First-principles data

Q: What does an optimally tuned hybrid (PBE-based, with a spin-orbit correction) give for the scandium indium gallium chloride ScIn2GaCl6 [Fm-3m]?
A: The calculated difference between the minimum direct gap and the fundamental gap with the optimally tuned hybrid functional is 0.20 eV.

Task: estimate the HSE06 result for BaZnF4 [I41/a].
Answer: calculated Eg 7.54 eV

Task: estimate the r2SCAN result for KLiZnO2 [C2/m].
Answer: ΔEf -1.71 eV atom⁻¹

Task: estimate the r2SCAN+D4 result for TeSe [P3_221].
Answer: V/N 31.0 Å3/atom

Q: What does r2SCAN+rVV10 give for the zirconium ruthenium telluride Zr6RuTe2 [P-62m]?
A: The solar absorptance of a flat surface is 42 %, the negative of the ratio of the real to the imaginary part of the permittivity at 1064 nm is 0.00, the reflectance (1064 nm) is 60 %, the T_vis (daylight, 10 nm thick film) is 21 %, the polarised reflectance contrast ΔR at 1064 nm is 8 points and the ratio of the second-largest to the largest principal plasma energy is 0.41.

Q: What does r2SCAN give for strontium hexafluorosilicate [Fm-3m]?
A: The V/N is 17.2 Å3/atom.

Q: What does phonons alone in PBEsol, at 300 K give for the magnesium titanium boride Mg3Ti2B10 [P6/mmm]?
A: The electron mean free path at 300 K is 28.9 nm.

Q: What does HSE06 give for the cesium potassium phosphide CsK2P11 [R32]?
A: The calculated minimum vertical gap between the valence and conduction bands is 2.77 eV.